Q: What does r2SCAN on r2SCAN+rVV10 geometries give for intact adsorbed AlCl3 on bare W(110) (coverage 0.88 per nm²) (remark: at best metastable, as a reacted form is lower)?
A: The work function with the adsorbate is 5.24 eV.

Task: estimate the r2SCAN on r2SCAN+rVV10 geometries result for intact adsorbed Sb(NMe2)3 on uncovered (111) face of copper (at a coverage of 1.14/nm²).
Answer: work function with the adsorbate 3.84 eV

Q: What does r2SCAN on r2SCAN+rVV10 geometries give for reacted hexafluoroacetylacetone (enol) (split into C5HF6O2 (on Ta) and H (on Ta)) on bare θ-TaN(0001), ending in Ta (at a coverage of 1.12/nm²) (remark: the surface is metastable, as it has a lower form; other products may be lower)?
A: The work function with the adsorbate is 5.38 eV.

Task: estimate the r2SCAN on r2SCAN+rVV10 geometries result for intact adsorbed dicobalt hexacarbonyl tert-butylacetylene on uncovered (0001) face of ruthenium (at a coverage of 0.63/nm²) (remark: partly dissociated, with a bond stretched by over 18%).
Answer: work function with the adsorbate 5.12 eV

Q: What does r2SCAN on r2SCAN+rVV10 geometries give for reacted GeH4 (split into GeH (on Pd) and 3 × H (on Pd)) on uncovered (111) face of palladium (at a coverage of 0.95/nm²) (remark: other products may be lower)?
A: The work function with the adsorbate is 4.97 eV.

Task: estimate the r2SCAN on r2SCAN+rVV10 geometries result for intact adsorbed HNEt2 on Ir(111), with a quarter layer of O in fcc hollows (2×2) (coverage 0.98 per nm²).
Answer: work function with the adsorbate 4.47 eV

Task: estimate the r2SCAN on r2SCAN+rVV10 geometries result for the adsorbed product of the step ZnEt* → Zn* + Et* (earlier: ZnEt2 dissociates at its bond to Et) on bare Al(111) (coverage 0.91 per nm²) (remark: the product may have lower forms).
Answer: work function with the adsorbate 4.04 eV

Task: estimate the r2SCAN on r2SCAN+rVV10 geometries result for the adsorbed product of the step ZnEt* → Zn* + Et* (earlier: ZnEt2 dissociates at its bond to Et) on bare Pt(111) (coverage 0.94 per nm²) (remark: the program warned about the relaxation's electronic state; the product may have lower forms).
Answer: work function with the adsorbate 4.63 eV